Simulation summary

Crystal	Symmetry	Case	Functional	Remark	Result
Al5Ni4Ru	C2/m	(100)-oriented surface, film 11.8 angstroms in thickness	PBEsol	-	density of states N(E) averaged over approximately E_F ± 0.2 eV 0.441 states/eV per atom
MnIr2Ni6	P-1	(001) surface, 5.4 Å film	PBEsol	not the ground state	density of states N(E) averaged over approximately E_F ± 0.2 eV 1.772 states/eV per atom; spin polarization near the Fermi level -3.55 %; highest spin magnetic moment among all atomic sites 2.342 μ_B
InAuNi2Sb	P3m1	-	LDA	-	density of states N(E) averaged over approximately E_F ± 0.2 eV 0.404 states/eV per atom
Pd2Co3Fe	P3m1	(11-20)-oriented surface, film 3.9 angstroms in thickness	HSEsol	-	density of states N(E) averaged over approximately E_F ± 0.2 eV 0.211 states/eV per atom; highest spin magnetic moment among all atomic sites 3.336 μ_B
AlTa2	-	slab model of the (101) surface, around 10 angstroms thick, outermost aluminum swapped out for boron	v2-sregTM	-	density of states N(E) averaged over approximately E_F ± 0.2 eV 0.667 states/eV per atom
CoRuLaB2	I-4m2	(100)-oriented surface, film 9.4 angstroms in thickness	BEEF-vdW	-	density of states N(E) averaged over approximately E_F ± 0.2 eV 0.518 states/eV per atom
ZnAu3	P-6m2	(11-20)-oriented surface, film 5.8 angstroms in thickness	HSEsol	doubtful	density of states N(E) averaged over approximately E_F ± 0.2 eV 0.346 states/eV per atom
Ni4Pd3Co2	C2/m	(001)-oriented surface, film 11.0 angstroms in thickness	PBEsol	-	density of states N(E) averaged over approximately E_F ± 0.2 eV 1.295 states/eV per atom; spin polarization near the Fermi level -74.70 %; highest spin magnetic moment among all atomic sites 2.065 μ_B